Calculated properties

## monoclinic zirconia (No. 14), pair made of an yttrium substitutional on zirconium and a tantalum substitutional on zirconium (YZr–TaZr), charge 0, atom: Ta with 7 O at 1.91 to 2.22 Å, part of the defect
HSE06 ΔSCF on r²SCAN geometries results
remark: such values missed their lab check, which had only other elements; the frozen core may make Ta's shifts 10 to 20% too large
Ta 4f core-level binding energy shift relative to substitutional Ta on the Zr site in charge state +1: -0.26 eV